DFT results

A neutral Te antisite on the Sn site (Te(Sn)) in a sheet of Sn2TeSe6 (27-atom cell) was studied in HLE17, where its theoretical width of the largest electronic gap close to EF equals 0.929 eV and its theoretical ε(lowest unoccupied) − ε(highest occupied) equals 0.929 eV.

Within DFT-r2SCAN, the (100) surface of Hg5S2Te3 [I-4m2] (6.7 Å film) (remark: doubtful: the cell's symmetry or starting geometry may have kept it from a lower structure) is found to have an E_vac − E_VBM of 5.09 eV.

RuCaO3 [P6_322] was studied in DFT-r2SCAN, where its formation energy equals -1.99 eV atom⁻¹.

Within DFT-r2SCAN, a neutral Mo self-interstitial (Mo(i)) in MoPO4 [Cmcm] (48-atom cell) (remark: not the ground state; doubtful) is found to have a greatest distance moved by any host atom of 0.476 Å.

The (110) surface of V5Sb4 [I4/m] (6.9 Å film) was studied in DFT (LDA), where its D(E) averaged from about 0.2 eV below to about 0.2 eV above EF equals 0.684 states/eV per atom.

The (100) surface of RuRh3 [I4/mmm] (7.5 Å film) was studied in DFT-r2SCAN, where its nearest-neighbor distance averaged over all atoms equals 2.587 Å, its height difference between the highest and lowest nuclei in the film equals 5.650 Å and its minimum atomic pair distance r_min equals 2.562 Å.

Within DFT-PBEsol, Ir4Mg (110) [I4/m] (4.3 Å film) is found to have a D(E) averaged from about 0.2 eV below to about 0.2 eV above EF of 1.058 states/eV per atom.

PtIr3 (11-20) [R-3m] (8.2 Å film) was studied in HSE03, where its theoretical Eg equals 0.00 eV.

Within DFT-PBEsol, Al on the Co site (Al(Co)) in B2 GaCo [Pm-3m] (1 in 16) is found to have a D(E) averaged from about 0.4 eV below to about 0.4 eV above EF of 0.566 states/eV per atom, an electron spin polarization in an energy window around EF of 10.51 %, a net spin magnetisation per cell of 3.649 μ_B and a maximum local spin moment of 0.370 μ_B.

Within HSE03, CdMg2N2 (110) [I4/mmm] (8.8 Å film) is found to have a theoretical Eg (direct) of 1.207 eV.

Within DFT-PBEsol, Co6Ru [R-3m] is found to have a D(E) averaged from about 0.4 eV below to about 0.4 eV above EF of 1.264 states/eV per atom, an electron spin polarization in an energy window around EF of -41.59 % and a maximum local spin moment of 1.686 μ_B.

Within r2SCAN+D3(BJ)-ATM, the (110) surface of Sr2Ir [Fm-3m] (7.6 Å film) is found to have a vacuum work function of 2.79 eV.